Simulation summary

With harmonic transition-state theory on optB88-vdW//rev-vdW-DF2, we obtain for the surface reaction CH3CH(CH3)OH_ads → CH3C(CH3)OH_ads + H_ads on Ru(0001) with 2.9 × 10¹⁴ cm⁻² of preadsorbed PF3 (1.02 nm² cell) (remark: the same calculation in rev-vdW-DF2 missed its lab check on clean surfaces' barriers; may be too fast, as any rise to the separated fragments isn't counted) a log10 of the forward rate constant in s⁻¹ (200 °C) of 3.8, a log10 of the forward rate constant in s⁻¹ (300 °C) of 5.3 and a log10 of the forward rate constant in s⁻¹ (400 °C) of 6.3.

Calculations on the reaction Ir(EtCp)(chd)* + O* → Ir(EtCp)* + cyclo[CH(O)CHCH2CH2CHCH]* on Ir(111) precovered with 7.4 O per nm² (1.61 nm² cell, chd: 1,3-cyclohexadiene) with harmonic transition-state theory on r2SCAN+rVV10//rev-vdW-DF2 (remark: the same calculation in rev-vdW-DF2 missed its lab check on clean surfaces' barriers; includes a transfer of charge that depends on the cell, and is probably overstated; an adsorbed state may be short-lived; DFT didn't follow the whole path; may be too fast, as any rise to the separated fragments isn't counted) yield a log10 of the forward rate constant in s⁻¹ (200 °C, per site at unit coverages) of -1.3, a log10 of the forward rate constant in s⁻¹ (300 °C, per site at unit coverages) of 1.0 and a log10 of the forward rate constant in s⁻¹ (400 °C, per site at unit coverages) of 2.6.